First-principles data

vanadium cadmium chloride V2CdCl6 [C2/m], 2D sheet, thickness 1 layer; rVV10 (remark: not the ground state); theoretical bandgap energy: 1.04 eV
SrGeN2 [P21/c], neutral Ge vacancy, 32-atom cell; GGA-PBEsol (remark: doubtful); theoretical largest E_g near the Fermi energy: 1.846 eV
yttrium platinum arsenide Y2PtAs2 [P63mc]; r²SCAN; N(E) within ~0.2 eV of E_F: 0.164 states/eV per atom
NbW intermetallic [Fd-3m]; HSE; theoretical bandgap energy: 0.00 eV
lithium silver indium chloride Li2AgInCl6 [R3], Sn_In, 1-in-4 replacement; r2SCAN+rVV10 (remark: doubtful: it includes the strain energy of another functional's geometry); ΔE_sub: 1.53 eV
NbV2 intermetallic [P63/mmc], (10-10)-oriented surface, 4.4 Å thick film; r²SCAN; N(E) within ~0.2 eV of E_F: 1.636 states/eV per atom
Zr3InCN [P-3m1]; r²SCAN; N(E) within ~0.4 eV of E_F: 0.358 states/eV per atom
hafnium zirconium silver nitride Hf2ZrAgN [P2/m], C_N, 1-in-6 replacement; GGA-PBEsol; N(E) within ~0.4 eV of E_F: 0.534 states/eV per atom
Ga5PAs2Sb2 [I-4m2], P_As^{0}, supercell size: 30 atoms; DD-RSH-CAM; theoretical largest E_g near the Fermi energy: 0.766 eV; theoretical HOMO-LUMO gap: 0.766 eV
Ag2IrCu21 [P2/m]; GGA-PBEsol; density: 10.11 g/cc; mean NN distance: 2.508 Å; unit-cell parameter a: 4.379 Å; lattice parameter b: 10.38 Å; unit-cell parameter c: 6.305 Å; interaxial angle β in the conventional cell: 93.01 °
Rh2Pt3 intermetallic [I4/mmm]; HSE; N(E) within ~0.2 eV of E_F: 1.223 states/eV per atom
Al3Au2NiZrSc2 [Amm2], (0 1 0)-oriented surface, 6.2 Å thick film; HSE (remark: doubtful: it includes the strain energy of another functional's geometry); surface energy γ: 1.75 J m-2